TaNbCo$_{3}$Cu [R3m], +3% (0001) biaxial strain; PET-OMat-S (machine-learned potential); V/N 13.4 A^3/atom
SrZrN$_{2}$ [R$\bar{3}$m]; HSE06; V/N 14.5 A^3/atom